Computed values

Crystal & Case & Theory & Remark & C–H bond length [Å] & Lower end of the C–C bond-length range [Å] & Maximum bond distance r$_{max}$(C–C) [Å] & C–Zr bond length [Å] & Height relative to the topmost heavy atom of the surface before adsorption [Å] \\
\hline
Si(100)-(2×1), with one F on each dimer atom & C atom (in C9H17N2Zr; bonded to H, 2 C and Zr; one of 5 alike) of reacted ZrCp(NMe2)3 (split into C9H17FN2Zr (with F from the slab, on F) and C2H6N (on Si)), coverage 0.85 per nm² & r2SCAN+rVV10 & other products may be lower & 1.08 & 1.41 & 1.42 & 2.51 & 2.7 \\